First-principles data

Compound; System; Functional; IAO charge on the central Ge atom [e]; net atomic charge of the leaving Ge from IAO population analysis [e]
the second intermediate in the aqueous cleavage of the Ge-Ge bond of Ge(OGeH3)2(GeH3)-GeH3 (a cluster model of germanium under its native oxide) by water; "3 further explicit waters, in pure water, associative path; at this point: with the bond broken and a new group on the center"; ωB97M-V/SMD//B3LYP-D4; 1.31; -0.38
fourth intermediate in the aqueous cleavage of the Ge-Ge bond of Ge(OH)3-GeH3 (a cluster model of germanium) by water (helped by H3PO4); "3 further explicit waters, etchant at 1 mol/L, associative path; at this point: with the bond broken and a new group on the center"; ωB97M-V/SMD//B3LYP-D4; 1.80; -0.30